Simulation summary

Compound & Space group & System & Method & Remark & Surface energy σ [J m-2] \\
\hline
D023 zirconium trialuminide & - & (100)-oriented surface, 6.0 Å thick & LDA & doubtful: it includes the strain energy of another functional's geometry & 2.0 \\
monoclinic SnPtTe$_4$ & C2/m & (100)-oriented surface, 21.9 Å thick & PBEsol & - & 0.1 \\